First-principles data

| compound | symmetry | functional | remark | result |
|---|---|---|---|---|
| ordered Hf0.25Zr0.75S2 | Pm | r2SCAN+D3(BJ) | - | hole mass (harmonic mean over directions) 0.820 m_e; highest zone-centre vibration of the computed cell 351.2 cm⁻¹; energy of mixing from HfS2 and ZrS2 in the R-3m structure 0.562 meV/atom |
| Rb2CP2 | C2/m | optB86b-vdW | doubtful | hole mass (harmonic mean over directions) 1.292 m_e |
| NaIrS2 | P63/mmc | DFT-PBEsol | - | hole mass (harmonic mean over directions) 1.033 m_e; shear modulus (Hill average) 26.09 GPa; Young's modulus (Hill average) 70.29 GPa; elastic constant C11 174.1 GPa; elastic constant C12 65.90 GPa |
| Be4Se3O | Amm2 | r2SCAN+D3(BJ) | - | hole mass (harmonic mean over directions) 0.417 m_e |
| MgZn2SSe2 | I-4m2 | DFT-r2SCAN | - | hole mass (harmonic mean over directions) 0.410 m_e |
| Na2HfSeO6 | R-3 | DFT-r2SCAN | - | hole mass (harmonic mean over directions) 2.767 m_e |
| SnSi5C6 | P1 | DFT-r2SCAN | - | hole mass (harmonic mean over directions) 0.434 m_e; shear modulus (Hill average) 147.9 GPa; Young's modulus (Hill average) 351.6 GPa; highest zone-centre vibration of the computed cell 907.5 cm⁻¹; energy of mixing from SiC and SnC in the Imm2 structure 63.98 meV/atom; Poisson's ratio (Hill average) 0.189 |
| InAu2AsSe4 | P1 | DFT-PBEsol | - | hole mass (harmonic mean over directions) 0.618 m_e |
| MgLi2SnSe3Te | Cm | DFT-r2SCAN | doubtful: two programs disagree under PBEsol | hole mass (harmonic mean over directions) 0.993 m_e |
| PbMg2S2Se | Cmc21 | DFT-r2SCAN | - | hole mass (harmonic mean over directions) 1.365 m_e |
| Rb4AuI2Cl | P2/m | DFT-r2SCAN | doubtful | hole mass (harmonic mean over directions) 2.208 m_e |
| LuBi3O4Br4 | I4mm | HSE06+D3(BJ) | - | hole mass (harmonic mean over directions) 0.963 m_e; shear modulus (Hill average) 30.95 GPa; Young's modulus (Hill average) 76.06 GPa; highest zone-centre vibration of the computed cell 558.7 cm⁻¹; energy of mixing from LuOBr and BiOBr in the P4/nmm structure 7.932 meV/atom; Poisson's ratio (Hill average) 0.229 |
| CaTl2SnSe4 | I-42m | DFT-r2SCAN | - | hole mass (harmonic mean over directions) 0.454 m_e |
| NaCaLuH6 | P-6 | DFT-PBEsol | - | hole mass (harmonic mean over directions) 1.413 m_e; shear modulus (Hill average) 39.46 GPa; Young's modulus (Hill average) 94.68 GPa; elastic constant C11 96.32 GPa; elastic constant C12 26.88 GPa |
| Li5CuO4 | C2/m | mBJ | doubtful | hole mass (harmonic mean over directions) 3.079 m_e |
| Fr5HCl4 | I4/m | DFT-PBEsol | doubtful | hole mass (harmonic mean over directions) 2.090 m_e |
| Na6OTe2 | P-3m1 | DFT-r2SCAN | doubtful | hole mass (harmonic mean over directions) 1.069 m_e |
| cesium hexafluoroiodate(V) (CsIF6) | R-3m | DFT-PBEsol | doubtful | hole mass (harmonic mean over directions) 3.348 m_e |
| Be2CdZnSe4 | Amm2 | DFT-r2SCAN | - | hole mass (harmonic mean over directions) 0.379 m_e |
| RbTlI2O6 | Pm | r2SCAN+rVV10 | - | hole mass (harmonic mean over directions) 0.841 m_e |
| K3Ag3BiP | R3m | r2SCAN+D3(BJ)-ATM+SOC | - | hole mass (harmonic mean over directions) 0.561 m_e |
| La4Te3SeS3 | C2 | DFT-r2SCAN | doubtful | hole mass (harmonic mean over directions) 0.827 m_e |
| Cu2CdSiSe2Te2 | C2 | SCAN+rVV10 | - | hole mass (harmonic mean over directions) 0.196 m_e |
| ZnSc2HfO6 | R-3 | DFT-PBEsol | - | hole mass (harmonic mean over directions) 1.223 m_e; shear modulus (Hill average) 56.56 GPa; Young's modulus (Hill average) 148.4 GPa; elastic constant C11 338.7 GPa; elastic constant C12 123.9 GPa |
| Ba2SrRe2O8 | R-3m | DFT-r2SCAN | not the ground state | hole mass (harmonic mean over directions) 2.048 m_e; highest zone-centre vibration of the computed cell 864.4 cm⁻¹ |
| CuInGa4Te8 | P-42m | DFT-PBEsol | doubtful: the gap is so narrow that the bands may be inverted | hole mass (harmonic mean over directions) 0.139 m_e |
| MgCuP | P4/nmm | TPSS | doubtful: the gap is so narrow that the bands may be inverted | hole mass (harmonic mean over directions) 0.144 m_e |
| CaSnSe2 | R-3m | DFT (LDA) | - | hole mass (harmonic mean over directions) 0.258 m_e |
| SrPb4Se4S | Immm | GAM | - | hole mass (harmonic mean over directions) 0.251 m_e; energy of mixing from SrPb4Se5 and SrPb4S5 in the Immm structure 3.366 meV/atom |
| CuGaSTe | I212121 | HISS | - | hole mass (harmonic mean over directions) 0.300 m_e; shear modulus (Hill average) 32.45 GPa; Young's modulus (Hill average) 83.44 GPa; Poisson's ratio (Hill average) 0.286; longitudinal speed of sound in a polycrystal 4.500 km/s; transverse speed of sound in a polycrystal 2.465 km/s |
| Rb2AlGaSiGe | Cm | DFT-r2SCAN | - | hole mass (harmonic mean over directions) 0.132 m_e; highest zone-centre vibration of the computed cell 431.0 cm⁻¹; energy of mixing from Rb2Ga2SiGe and Rb2Al2SiGe in the P-6m2 structure 2.317 meV/atom |
| ordered MgSe0.75Te0.25 | Cm | TASK | doubtful | hole mass (harmonic mean over directions) 0.764 m_e |